First-principles data

OH-terminated α-Al2O3(0001) with 15.3 bridging OH nm⁻², band of the O-H stretch of weakly hydrogen-bonded OH bonded to two Al (one mode per cell) at the reacting site before the step O-MoCl4* + H2O → O-MoCl3(OH)* + HCl (earlier: MoCl5 binds at O-H and loses Cl as HCl), slab model with a cell area of 1.4 nm² / DFT-PBEsol / average length of the stretching bonds: 0.977 Å
monoclinic ZrO2 in P21/c, Ca–Ta defect pair (Ca_Zr–Ta_Zr), charge 0, spin 1/2, about C1 symmetry, nucleus: Ta with 7 O at 1.85 to 2.27 Å, part of the defect, 4.4 Å from the atom with the most spin / DFT-HSE06 (remark: this charge is never the stable one) / spin density integrated over the atom's Voronoi cell: 0.000 electrons
a-In–Ga–Zn–O with cation ratio In:Ga:Zn = 1:2:1, O atom (bonded to 1 In and 2 Ga; to 1 In, 2 Ga and 1 Zn without the defect; 2.65 Å from the defect) at interstitial H (charge -1; as a hydroxyl; nearest metals Zn at 2.5 Å, Zn at 2.5 Å, Ga at 2.6 Å, Ga at 2.6 Å and Ga at 2.9 Å) / HSE06 on r²SCAN geometries (remark: such values missed their lab check; a learned potential made the glass; metals trap two of the electrons, and in HSE06 such forms are almost never as stable as charge +1; includes a lasting rearrangement of the glass) / ¹⁷O quadrupolar coupling constant C_Q: -5.25 MHz
MgO in Fm-3m, B on Mg's site next to Na on Mg's site, charge -1, Cs symmetry, local vibrational mode: the highest of 3 / HSE06 at r²SCAN's lattice (remark: its lab check passed, but had no case like this) / wave number within the harmonic approximation: 829 cm^-1
amorphous In-Ga oxide (In:Ga = 2:1), In atom (bonded to 5 O; 2.78 Å from the defect) at interstitial H (charge -1; as H on metal; nearest metals Ga at 1.7 Å, In at 2.2 Å, In at 2.8 Å, Ga at 2.9 Å and Ga at 3.1 Å) / DFT-r2SCAN (remark: not checked against measurements; a learned potential made the glass; the structure isn't a minimum in HSE06; usually not the lowest form at this charge; without the cell's charged background, about 0.2 eV higher per unit of positive charge; with the core hole its sign may differ) / initial-state chemical shift of the In 1s binding energy from its mean in the defect-free film: 0.56 eV / In 1s binding energy shift in the initial-state approximation, relative to the same atom without the defect: 0.47 eV
Mg diffusion along the coincidence interface of Cu(111) with two sheets of graphene, commensurate 12:13 surface cells, θ = 16.1°, ε(graphene) = -1.5%, -1.5% / r²SCAN+rVV10 (remark: the same calculation in r2SCAN missed its lab check; an idealized interface) / migration barrier of the Mg_Cu–V_Cu complex in the [-101] direction: 0.68 eV / migration barrier of the Mg_Cu–V_Cu complex in the [1-21] direction: 0.68 eV / Mg interstitial(cy) migration barrier along [-101]: 0.24 eV / Mg interstitial(cy) migration barrier along [1-21]: 0.24 eV
tantalum diffusion along the (20-21)[1-210] symmetric tilt grain boundary in hexagonal close-packed ruthenium / RPBE (remark: the same calculation in r2SCAN missed its lab check) / segregation energy referenced to the solute's lowest-energy site in bulk Ru (negative values favor segregation): -0.51 eV
a-In–Ga–Zn–O with cation ratio In:Ga:Zn = 4:2:3, O atom (bonded to 1 In, 1 Ga and 1 Zn; 3.92 Å from the defect) at an O vacancy holding two H (charge 0; as two H on metals; the missing O was bonded to 1 In, 1 Ga and 2 Zn; nearest metals Ga at 1.6 Å, Zn at 1.9 Å, In at 2.5 Å, Zn at 2.7 Å and Zn at 3.4 Å) / HSE06 on r²SCAN geometries (remark: such values missed their lab check; a learned potential made the glass) / ¹⁷O quadrupolar coupling constant C_Q: -4.83 MHz
Al(Me-amd)(CH3) dissociation on Al-terminated NiAl(100) (Al(Me-amd)(CH3)* → Al(CH3)* + Me-amd*), Me-amd: N,N'-dimethylacetamidinate / harmonic transition-state theory on rev-vdW-DF2 (remark: this method missed its lab check on barriers) / log10 k_fwd (s⁻¹) at 200 °C: 5.7 / log10 k_fwd (s⁻¹) at 300 °C: 7.1 / log10 k_fwd (s⁻¹) at 400 °C: 8.1 / common logarithm of the rate constant of the back reaction in s⁻¹ per site, at 300 °C and unit coverages: 4.3
the reaction Al(CH3)3* → Al(CH3)2* + CH3* on Al-terminated θ-CuAl2(001) precovered with 3.8 (Cp) per nm², 1.83 nm² cell / harmonic transition-state theory on rev-vdW-DF2 (remark: this method missed its lab check on clean surfaces' barriers; the surface itself rearranges; an adsorbed state may be short-lived; the barrier may be far too high, as the path may not begin at the reactant's lowest pose; the layer rearranges into a higher form than its reference, and a lower one may exist; the search may have missed a lower arrangement of the layer) / common logarithm of the rate constant of the back reaction in s⁻¹ per site, at 300 °C and unit coverages: 8.5
V_O near the orthorhombic HfO2(100)/amorphous SiO2 interface, layer: amorphous SiO2, distance from interface 2: 2.1 Å, bonded atoms: 2 Si / DFT-HSE06 (remark: one site in one model; not converged with the cell's size; this method missed its lab check; includes rebonding) / mass-weighted distortion ΔQ (+2/0): 21.2 amu^½ Å
amorphous InGaZnO4 cooled from the melt at 3 K/ps, O atom (bonded to 1 In, 1 Ga and 1 Zn; 3.32 Å from the defect) at an O vacancy holding one H (charge +1; as H on metal; the missing O was bonded to 1 In, 1 Ga and 1 Zn; nearest metals Ga at 1.9 Å, Zn at 1.9 Å, In at 2.2 Å, Ga at 3.5 Å and Ga at 3.5 Å) / DFT-r2SCAN (remark: such values missed their lab check; a learned potential made the glass) / ¹⁷O quadrupolar coupling constant C_Q: 4.94 MHz / ηQ: 0.89